Simulation summary

With PBE0@PBE, we obtain for ZnSiO3 (space group C2/m) (+3% uniaxial strain along [010], other dimensions held) a theoretical min. direct gap of 5.227 eV.
Calculations on ordered In1.5Ga0.5S3 (space group R3, rhombohedral) (+1.5% equibiaxial strain in (0001)) with r²SCAN yield an out-of-plane strain ε_⊥ for the (0001) orientation of -1.267 %.
Calculations on GaAl2N3 (space group P3m1, trigonal) with PBEsol yield a unit-cell edge length a of 3.136 Å, a cell parameter along the c axis of 15.18 Å, a ρ_calc of 4.258 g/cc and a mean nearest-neighbor separation of 1.904 Å.
Calculations on 1T-TiSe2 (space group P-3m1, trigonal) with r2SCAN+rVV10 yield a density of electronic states g(E) within roughly 0.2 eV on either side of the Fermi level of 0.199 states/eV per atom and a mean magnitude of the group velocity on the Fermi surface of 3.448 10⁵ m/s.
With HSE06, we obtain for a sheet of W2Se3Te (+1% biaxial strain in its plane) (remark: doubtful) an IP of 5.60 eV.
Calculations on Ta3Ti2C5 (space group C2/m, monoclinic) (+0.75% axial strain in the [010] direction) with AM05 yield a density of electronic states g(E) within roughly 0.2 eV on either side of the Fermi level of 0.305 states/eV per atom.
With MACE-MPA-0 (machine-learned potential), we obtain for high quartz (SiO2) (-0.8% equibiaxial strain in (10-10)) a strain-induced change in total energy of 1.208 meV/atom and an average in-plane stress (σ_xx + σ_yy)/2 (tensile > 0) of -1.728 GPa.
With LDA, we obtain for Tl5Bi3 (space group I4/mcm) a unit-cell edge length a of 8.193 Å, a cell parameter along the c axis of 13.89 Å, a ρ_calc of 11.75 g/cc, a mean nearest-neighbor separation of 3.238 Å, a smallest first-neighbour distance of thallium of 3.174 Å and a d_max from Tl to its first coordination shell of 3.866 Å.
Calculations on WSeTe (space group P63mc, hexagonal) (-0.75% equibiaxial strain in (0001)) with PBE+D3(BJ) yield a minimum optical phonon frequency ω_min at the Γ point (imaginary modes negative) of 27.95 cm-1 and an average high-frequency dielectric constant of 15.14.
With PET-OMat-S+D3(BJ) (machine-learned potential), we obtain for ordered In0.4Ga0.6P (space group R3m, rhombohedral) an incompressibility of 73 GPa.
Calculations on Ba2SnTiO6 (space group Fm-3m) (-1% uniaxial strain along [001]) with PBEsol yield a theoretical min. direct gap of 2.996 eV.
With PBE, we obtain for ordered Sn0.2Si0.3Ge0.5 (space group Cm, monoclinic) (remark: doubtful: it includes the strain energy of another functional's geometry) a formation enthalpy of 0.09 eV per atom.
Calculations on B1 TaC with PBEsol (remark: without LO-TO splitting) yield a maximum zone-center phonon frequency (no LO-TO splitting) of 565 cm-1.
With HSE06, we obtain for thortveitite-type Mn2P2O7 (space group C2/m, monoclinic) (+1% equibiaxial strain in (100)) a largest on-site spin moment of 4.600 μB.
With PET-OMAD-S (machine-learned potential), we obtain for NbAg (space group Pm-3m, cubic) an energy relative to the Cmmm phase of 309.4 meV/atom.
With PBE, we obtain for ordered Na0.5Li0.5Te (space group P63/mmc, hexagonal) a formation enthalpy of -0.67 eV per atom.
Calculations on LiPbCr2F9 (space group C2/c, monoclinic) with PBE+U yield a unit-cell edge length a of 6.925 Å, a b-axis length of 13.52 Å, a cell parameter along the c axis of 7.538 Å and a β (conventional cell) of 90.40 deg.
With HSE06, we obtain for K2MnF6 (space group Fm-3m, cubic) a theoretical band gap of 5.54 eV.
Calculations on BiPO4 (space group Cmcm, orthorhombic) with LDA yield a m_e* of 0.54 m₀.
With PBE, we obtain for TiSiC2 (space group Cm, monoclinic) (at 4 GPa) a d_max from Ti to its first coordination shell of 2.065 Å and a relative volume change of -2.116 %.
With PBEsol, we obtain for Sn5Si7 (space group Cm) (-1% biaxial strain in the (001) plane) a cell volume per atom of 25.1 A^3/atom.
Calculations on ordered Ca0.5Sr0.5ZrO3 (space group P4/mmm, tetragonal) with SCAN (remark: doubtful: it includes the strain energy of another functional's geometry) yield a formation enthalpy of -3.56 eV per atom.
With HSE06, we obtain for a free-standing 2D crystal of SnSe a theoretical band gap of 1.19 eV.
Calculations on θ-Al2O3 (space group C2/m, monoclinic) ([010]–[100] shear strain: +1.5%) with LDA yield a m_e* of 0.39 m₀.
With LDA, we obtain for ordered ScIn0.5Ga0.5O3 (space group P-3m1, trigonal) a hole eff. mass (directional harmonic avg.) of 0.701 m₀.
Calculations on ordered GaSb0.75P0.25 (space group P-43m, cubic) (fixed In4Sb3P cell) with PBEsol yield a mean nearest-neighbor separation of 2.686 Å and a mean distance between the gallium site and the 4 closest atoms of 2.757 Å.
Calculations on LiBiV4O12 (space group P-1, triclinic) (at 7.5 GPa) with LDA+U yield a theoretical min. direct gap of 1.515 eV.
Calculations on a free-standing 2D crystal of YOBr with LDA yield a conduction band minimum below the vacuum level of 2.89 eV.
With SevenNet-l3i5 (machine-learned potential), we obtain for ordered Ge0.25Si0.75O2 (space group P321, trigonal) (P321 ordering, 12% unlike pairs) a formation enthalpy of -2.49 eV per atom.
Calculations on InGa2Sb3 (space group Imm2) (+1% biaxial strain in the (001) plane) with PBEsol yield a cell volume per atom of 30.8 A^3/atom.
Calculations on CdMnSe2 (space group Pm, monoclinic) (+2% equibiaxial strain in (100)) with r²SCAN yield a m_e* of 0.17 m₀.
With revPBE, we obtain for a sheet of YCI (+2.4% biaxial strain in its plane) a WF of 4.31 eV.